Computed values

monoclinic Cd5HgS5Se in #6 by r2SCAN meta-GGA → average distance from Cd to its 4 nearest neighbors 2.565 Å, average distance from Hg to its 4 nearest neighbors 2.599 Å